We ran PBEsol on r²SCAN geometries on a single interstitial Ga atom in a-LaAlO3 (q = +3 e, Fermi level in mid-gap, arithmetic mean over the global-minimum sites of the cells) (remark: not checked against measurements; a learned potential made the glass; the glass settled further in some cells) and found that its incorporation energy with respect to bulk Ga is -0.02 eV and its solution energy with a gas-phase Ga atom as reference is -3.09 eV.
When a Zn atom (neighbours O at 1.90, 1.98, 2.03 and 2.04 Å; nearest metal Zn at 2.69 Å) in a-InGaZnO (In:Ga:Zn = 1:3:6) (pristine structure from quench run 7) is calculated with r2SCAN (remark: not checked against measurements; a learned potential made the glass), the initial-state Zn 1s core-level binding energy shift relative to the Zn average in the defect-free film is 0.45 eV.